DFT results

Calculations on Ru2Ge in Fm-3m with BEEF-vdW yield a heat of formation of 0.26 eV/atom.

With DFT (LDA), we obtain for Ca3 S5 Se3 Zn5 in P3m1 a heat of formation of -1.15 eV/atom.

Calculations on Al1 Ga2 In3 N6 in P3m1 with DFT-PBEsol yield a heat of formation of -0.35 eV/atom.

Calculations on NbSnPt2Se8 in P2/m with rVV10 yield a heat of formation of -0.39 eV/atom.

With DFT (LDA), we obtain for Hf1 Ru3 Ti2 in P4/mmm (remark: doubtful: it includes the strain energy of another functional's geometry) a heat of formation of -0.71 eV/atom.

With DFT-PBEsol, we obtain for Co4Ni2Pt3 in C2/m a heat of formation of 0.01 eV/atom.

Calculations on niobium monotelluride in P63/mmc with DFT-PBEsol yield a heat of formation of -0.19 eV/atom.

With DFT-HSE06, we obtain for Al2 Ga3 N4 P1 in Imm2 a heat of formation of -0.70 eV/atom.